DFT results

Compound; Space group; Functional; Plasma frequency [eV]; Rms Fermi velocity [×10⁵ m/s]; Resistivity times mean free path [×10⁻¹⁶ Ω m²]; Spin polarisation of current [%]
ZrCrCo4 intermetallic; F-43m; r2SCAN; 3.58; 2.32; 9.52; -12